Computed values

formula  space group  method  DOS at E$_{F}$ with SOC [per eV per atom]
SnCaB  P$\bar{6}$m2, #187  DFT (r2SCAN)  0.31
In$_{3}$Au$_{2}$La  C2/m, #12  DFT (r2SCAN)  0.30
IrNi$_{4}$Y$_{2}$As$_{3}$  P$\bar{4}$m2, #115  DFT (r2SCAN)  0.79
SnSrSb$_{2}$  I4/mcm, #140  r²SCAN+rVV10  0.17